Simulation summary

At the LDA level, S2 Sc2 Se1 (space group I-4m2) (remark: doubtful: the cell is unstable against strain in DFT) shows an elastic stiffness constant C11 of 108.7 GPa, an elastic stiffness constant C12 of 44.11 GPa, an elastic stiffness constant C13 of 53.68 GPa, an elastic stiffness constant C33 of 167.7 GPa and an elastic stiffness constant C44 of -55.76 GPa.